DFT results

At the HSE06 hybrid DFT level, O-vacancy defect near the interface between SiO2 and Si(110) (2.4 Å into the amorphous SiO2 from interface 1, at a site bonded to 2 Si) (remark: one site in one model; shallow levels aren't counted) shows a thermodynamically stable charge state across the entire band gap of Si of 0.00 e.
According to HISS, (Si2O)≡P in place of (Si2O)≡Si• near the HfSiO4/Si(001) interface (0.7 Å into the Si from interface 1, the upper (001) face of Si against HfSiO4) (remark: one site in one model; shallow levels aren't counted) has a thermodynamically stable charge state across the entire band gap of Si of 0.00 e.
At the r2SCAN meta-GGA level, a Si dangling bond (backed by three Si, a centre of the Pb family) with added F near the interface of (001) silicon with a Si2N2O overlayer (0.9 Å into the Si from interface 1) (remark: one site in one model; shallow levels aren't counted; a lower structure may be missing) shows a thermodynamically stable charge state across the entire band gap of Si of 0.00 e.
At the r2SCAN meta-GGA level, a Si vacancy with 2 added H atoms near the HfO2/Si(001) interface (3.1 Å into the Si from interface 1, the upper (001) face of Si against HfO2) (remark: one site in one model; shallow levels aren't counted) shows a thermodynamically stable charge state across the entire band gap of Si of 0.00 e.